First-principles data

At the r2SCAN meta-GGA level, Nb2VRu5 (Pbam) shows a states at the Fermi level of 0.37 per eV per atom.
According to r2SCAN meta-GGA, MgZrNi4 (F-43m) has a states at the Fermi level of 0.49 per eV per atom.
At the r2SCAN meta-GGA level, MgHf4Pd15 (P4/mmm) shows a states at the Fermi level of 0.21 per eV per atom.
According to r2SCAN meta-GGA, Ba2Ag6AuZn (C2/m) has a states at the Fermi level of 0.46 per eV per atom.
At the r2SCAN+rVV10 level, dirhenium decachloride (P21/c) shows a states at the Fermi level of 0.49 per eV per atom.
At the r2SCAN meta-GGA level, Sc5Ni4Pt (P4/mmm) shows a states at the Fermi level of 0.63 per eV per atom.
According to r2SCAN meta-GGA, VBeH (Cmcm) has a states at the Fermi level of 0.11 per eV per atom.
At the r2SCAN meta-GGA level, Mg2CoIrGe2 (Ibam) shows a states at the Fermi level of 0.43 per eV per atom.
At the r2SCAN meta-GGA level, Ca2Ni12As7 (P-6) shows a states at the Fermi level of 0.71 per eV per atom.
According to r2SCAN meta-GGA, VPd9Ga2 (P4/mmm) has a states at the Fermi level of 0.70 per eV per atom.
At the r2SCAN meta-GGA level, VCoGe (Pnma) shows a states at the Fermi level of 0.25 per eV per atom.
At the r2SCAN+rVV10 level, BaIn6Bi4 (P-6m2) shows a states at the Fermi level of 0.33 per eV per atom.
According to r2SCAN meta-GGA, TaV (Cmcm) has a states at the Fermi level of 0.70 per eV per atom.
At the r2SCAN meta-GGA level, ScCuBi2 (P4/nmm) shows a states at the Fermi level of 0.32 per eV per atom.
At the r2SCAN meta-GGA level, Cu2NiSbS4 (I-42m) shows a states at the Fermi level of 0.30 per eV per atom.
At the r2SCAN meta-GGA level, LaTa2Ru2 (I4/mmm) shows a states at the Fermi level of 0.74 per eV per atom.